Simulation summary

MgZn7Se8 [F-43m], interstitial C, an ordered alloy | DD-RSH-CAM (remark: a lower state may be missing; this method missed its lab check on levels) | no-phonon line energy for electron trapping by the defect in charge state +1 1.86 eV | E_rel (e⁻ capture at q = +1) 0.54 eV | avg. phonon energy (e⁻ capture at q = +1) 50 meV | lower bound on the electron–phonon coupling strength (Huang–Rhys S) for electron capture at defect charge +1 10.8 | classical activation energy for non-radiative electron capture by a centre of charge +1 0.80 eV | luminescence band maximum for radiative capture of an electron by the defect with charge +1 1.32 eV
Si(100)-(2×1), with one H on each dimer atom, band of the bend of SiH bonded to three Si (6 modes per cell) at the reacting site before the step Si-H* + CoCp2 → Si-C5H5* + CoH(C5H5), 1.2 nm² cell | PBEsol (remark: not checked against measurements; rough, from few k-points) | in-plane IR intensity per cell (x + y) 1700 km/mol